Simulation summary

Q: What does DFT (PBEsol) give for CaNiSn (P4/nmm, #129) (+2% uniaxial strain along [001])?
A: The electronic density of states near the Fermi level (within about 0.2 eV) is 0.730 states/eV per atom, the E_strain is 1.954 meV atom⁻¹ and the uniaxial stress (+ tensile, − compressive) is 1.447 GPa.

Q: What does r2SCAN meta-GGA give for FeGeMnRh (F-43m, #216) (-2.4% biaxial strain in the (111) plane, other dimensions held)?
A: The electronic density of states near the Fermi level (within about 0.2 eV) is 0.575 states/eV per atom, the average Fermi velocity is 2.106 10⁵ m/s, the spin polarization near the Fermi level is 74.44 %, the maximum atom-resolved spin moment is 3.256 μB, the μ_orb of the most magnetic element is 0.026 μB and the E_strain is 23.29 meV atom⁻¹.

Task: estimate the r²SCAN+SOC result for C4MoZr3 (I4/mmm, #139).
Answer: electronic density of states near the Fermi level (within about 0.2 eV) 0.349 states/eV per atom

Task: estimate the optB88-vdW result for Ca3YPt4 (I4/mmm).
Answer: electronic density of states near the Fermi level (within about 0.2 eV) 0.309 states/eV per atom

Q: What does BEEF-vdW give for AuBi4Fe (P2/m, #10)?
A: The electronic density of states near the Fermi level (within about 0.2 eV) is 0.652 states/eV per atom, the spin polarization near the Fermi level is -22.66 % and the maximum atom-resolved spin moment is 2.053 μB.

Task: estimate the HSE06 hybrid DFT result for FeGe2MnY (I-4m2, #119) (+1.5% biaxial strain in the (001) plane).
Answer: electronic density of states near the Fermi level (within about 0.2 eV) 0.388 states/eV per atom, spin polarization near the Fermi level -26.32 % and maximum atom-resolved spin moment 3.598 μB

Task: estimate the HSEsol result for ordered ScSe0.2S0.8 (Immm, #71) (-1% uniaxial strain along [100]).
Answer: electronic density of states near the Fermi level (within about 0.2 eV) 0.420 states/eV per atom, E_strain 0.485 meV atom⁻¹ and uniaxial stress (+ tensile, − compressive) -0.888 GPa

Task: estimate the r2SCAN meta-GGA result for CoNi6Zr (P4/mmm, #123).
Answer: electronic density of states near the Fermi level (within about 0.2 eV) 0.985 states/eV per atom, spin polarization near the Fermi level -75.41 %, GH 78.65 GPa, modulus of elasticity (Hill average) 207.9 GPa, C11 315.4 GPa and C12 107.5 GPa

Q: What does r2SCAN meta-GGA give for ordered Tl2S0.5Se0.5 (C2/m, #12) (-0.8% biaxial strain in the (010) plane)?
A: The electronic density of states near the Fermi level (within about 0.2 eV) is 0.059 states/eV per atom.

Task: estimate the r2SCAN meta-GGA result for AgBiIn6 (P4/mmm, #123).
Answer: electronic density of states near the Fermi level (within about 0.2 eV) 0.406 states/eV per atom

Q: What does DFT (PBEsol) give for W2Ru5Ir (Amm2)?
A: The electronic density of states near the Fermi level (within about 0.2 eV) is 0.856 states/eV per atom, the GH is 201.9 GPa, the modulus of elasticity (Hill average) is 507.9 GPa, the ν (Hill average) is 0.258, the vL (polycrystal) is 6.245 km s⁻¹ and the transverse wave speed cT in a polycrystalline solid is 3.566 km s⁻¹.

Task: estimate the r2SCAN meta-GGA result for Al4Au3GeLa2 (P-4m2, #115).
Answer: electronic density of states near the Fermi level (within about 0.2 eV) 0.363 states/eV per atom

Q: What does WC give for PbPd2 (P6_3/mmc, #194)?
A: The electronic density of states near the Fermi level (within about 0.2 eV) is 0.519 states/eV per atom.

Q: What does r2SCAN meta-GGA give for HgSnTe4Zn2 (C2/m, #12)?
A: The electronic density of states near the Fermi level (within about 0.2 eV) is 0.202 states/eV per atom.

Q: What does BLYP+SOC give for V2FeCo (P4/mmm)?
A: The electronic density of states near the Fermi level (within about 0.2 eV) is 1.296 states/eV per atom, the maximum atom-resolved spin moment is 1.076 μB and the maximum absolute m_orb over all atomic sites is 0.037 μB.

Task: estimate the HSE12s result for AlCoMnRh (F-43m, #216).
Answer: electronic density of states near the Fermi level (within about 0.2 eV) 0.417 states/eV per atom, spin polarization near the Fermi level -20.55 % and maximum atom-resolved spin moment 4.325 μB